Calculated properties

According to binary-encounter-Bethe (BEB) theory on G0W0 levels//ωB97X-D3(BJ), gaseous TaOF2 (name: difluorooxotantalum) (remark: not checked against measurements) has a total electron-impact ionization cross section at 10 eV of 0.0462 Å², a total electron-impact ionization cross section at 12 eV of 0.210 Å², a total electron-impact ionization cross section at 15 eV of 0.765 Å², a total electron-impact ionization cross section at 20 eV of 2.28 Å², a total electron-impact ionization cross section at 30 eV of 4.69 Å² and a total electron-impact ionization cross section at 50 eV of 6.99 Å².
According to binary-encounter-Bethe (BEB) theory on G0W0 levels//ωB97X-D3(BJ), gaseous Te(SMe)2 (name: bis(methanethiolato)tellurium) (remark: not checked against measurements) has a total electron-impact ionization cross section at 10 eV of 0.921 Å², a total electron-impact ionization cross section at 12 eV of 2.60 Å², a total electron-impact ionization cross section at 15 eV of 5.51 Å², a total electron-impact ionization cross section at 20 eV of 10.3 Å², a total electron-impact ionization cross section at 30 eV of 16.4 Å² and a total electron-impact ionization cross section at 50 eV of 20.1 Å².
According to binary-encounter-Bethe (BEB) theory on G0W0 levels//ωB97X-D3(BJ), gaseous AlEt2Cl (name: chlorodiethylaluminium) (remark: not checked against measurements) has a total electron-impact ionization cross section at 10 eV of 0.0326 Å², a total electron-impact ionization cross section at 12 eV of 0.474 Å², a total electron-impact ionization cross section at 15 eV of 2.66 Å², a total electron-impact ionization cross section at 20 eV of 7.30 Å², a total electron-impact ionization cross section at 30 eV of 13.6 Å² and a total electron-impact ionization cross section at 50 eV of 18.2 Å².
According to binary-encounter-Bethe (BEB) theory on G0W0 levels//ωB97X-D3(BJ), gaseous Sn(nBu)Cl2 (name: butyldichlorotin) (remark: not checked against measurements) has a total electron-impact ionization cross section at 10 eV of 0.158 Å², a total electron-impact ionization cross section at 12 eV of 0.720 Å², a total electron-impact ionization cross section at 15 eV of 3.69 Å², a total electron-impact ionization cross section at 20 eV of 9.22 Å², a total electron-impact ionization cross section at 30 eV of 16.7 Å² and a total electron-impact ionization cross section at 50 eV of 22.1 Å².